First-principles data

SnZnO₂ (P4mm) was studied in PBE+D3, where its effective mass of electrons equals 0.31 mₑ. Pb₃O₄ (P4₂/mbc) (-2% strain applied along the [100] axis) was studied in GGA-PBEsol, where its effective mass of electrons equals 0.37 mₑ. Within PBE+D4, a two-dimensional structure of In₃Al₂GaSe₄Te₂ (uniaxial Δa/a_0 = +0.75%, with a the shortest lattice vector) is found to have an effective mass of electrons of 0.21 mₑ. A two-dimensional structure of ordered InSe₀.₅S₀.₅ (ε_biax = +1% in plane) was studied in r²SCAN, where its effective mass of electrons equals 0.22 mₑ. Within GGA-PBEsol, Li₃PS₄ (I4̄2m) (+1% strain applied along the [110] axis) (remark: doubtful) is found to have an effective mass of electrons of 1.19 mₑ. ordered In₀.₆₂₅Al₀.₃₇₅N (C2/m) (biaxially strained by +0.5% in the (010) plane) was studied in GGA-PBEsol, where its effective mass of electrons equals 0.15 mₑ. PbSrZr2O6 (P4/mmm) (on the lattice of PbSrTi2O6) was studied in r²SCAN (remark: doubtful), where its effective mass of electrons equals 0.84 mₑ. Within r²SCAN, thortveitite-type Mg2As2O7 (C2/m) (-1% uniaxial strain along [100]) is found to have an effective mass of electrons of 0.42 mₑ. Zn3GeSSe2Te (Pm) was studied in GGA-PBE, where its effective mass of electrons equals 0.31 mₑ. Ge3SiO8 (C2/m) (+1% uniaxial strain along [001]) was studied in LAK, where its effective mass of electrons equals 0.31 mₑ. Within GGA-PBEsol, GdGaAl2O6 (Cm) is found to have an effective mass of electrons of 0.37 mₑ. Sc₂AlN₃ (I4̄m2) was studied in vdW-DF-cx, where its effective mass of electrons equals 0.64 mₑ. Within GGA-PBEsol, ordered Mg₀.₂₅Cd₀.₂₅Zn₀.₅O (Amm2) (-1.6% strain applied along the [010] axis) (remark: doubtful: differences from other cells or methods may come from unequal k-meshes, smearings or other settings) is found to have an effective mass of electrons of 0.17 mₑ. Within r2SCAN+rVV10, PbSc₂B₂O₇ (R32) is found to have an effective mass of electrons of 0.97 mₑ. Within RPBE+D3, ordered AlSe₀.₆₂₅S₀.₃₇₅ (P3m1) is found to have an effective mass of electrons of 0.80 mₑ. Within GGA-PBEsol, InGa₅P₂As₄ (Pm) is found to have an effective mass of electrons of 0.04 mₑ. WO2F2 (Pmc21) (+1% biaxial strain in the (100) plane) was studied in LDA (remark: doubtful), where its effective mass of electrons equals 0.72 mₑ. Bi2FeAlO6 (R3) was studied in mBJ (remark: not the ground state), where its effective mass of electrons equals 3.35 mₑ. NaMg₄LaBi₄ (P2/m) was studied in BLYP+D3, where its effective mass of electrons equals 0.23 mₑ. Within PBEsol+U, FeAsI (Pmn21) (remark: doubtful) is found to have an effective mass of electrons of 1.37 mₑ. Within GGA-PBE, a two-dimensional structure of MoSTe (uniaxial Δa/a_0 = +1%, with a the shortest lattice vector) is found to have an effective mass of electrons of 0.68 mₑ. cubic perovskite PbHfO₃ was studied in GGA-PBE, where its effective mass of electrons equals 0.28 mₑ. ordered Na₀.₅Li₀.₅BF₄ (Amm2) (biaxially strained by -1% in the (010) plane) was studied in GGA-PBEsol, where its effective mass of electrons equals 0.67 mₑ. ordered Si₀.₅Ge₀.₅ (Pmma) was studied in GGA-PBE (remark: doubtful: the gap is so narrow that the bands may be inverted), where its effective mass of electrons equals 0.10 mₑ. alpha-Sr₃P₂O₈ (R3̄m) (biaxially strained by +1.6% in the (0001) plane) was studied in GGA-PBE, where its effective mass of electrons equals 0.46 mₑ. Within PBE+D3(BJ), ordered ZnS₀.₅Se₀.₅ (P3m1) (biaxially strained by +0.5% in the (0001) plane) is found to have an effective mass of electrons of 0.15 mₑ. Within rSCAN, gahnite (ZnAl₂O₄) (biaxially strained by -2.4% in the (001) plane) is found to have an effective mass of electrons of 0.38 mₑ. TlPbI3 (Pm-3m) was studied in rSCAN, where its effective mass of electrons equals 0.17 mₑ. Within r2SCAN+D4, paraguanajuatite (Bi₂Se₃) is found to have an effective mass of electrons of 0.15 mₑ. In the lab, it shows an electron mass of 0.16 m_e (density-of-states, from transport, extrapolated to band edge). Li₂PbTiO₄ (I4̄m2) (pressure: 4 GPa) was studied in GGA-PBE (remark: doubtful: the gap is so narrow that the bands may be inverted), where its effective mass of electrons equals 0.82 mₑ. CsCuMoS4 (F-43m) was studied in SCAN, where its effective mass of electrons equals 1.12 mₑ. Within r2SCAN+D3(BJ), ScB₅N₆ (P6̄2m) (remark: doubtful) is found to have an effective mass of electrons of 0.66 mₑ.